Formula & Case & Method & Seebeck coefficient at 900 K (doping 1e+18 per cm³) [μV/K] & Seebeck coefficient at 900 K (doping 1e+19 per cm³) [μV/K] & Seebeck coefficient at 900 K (doping 1e+20 per cm³) [μV/K] & Seebeck coefficient at 900 K (doping 1e+21 per cm³) [μV/K] \\
\hline
C15b Laves phase SnCu4Mg & hole carriers & HSE06 + spin-orbit coupling & 17 & 17 & 18 & 22 \\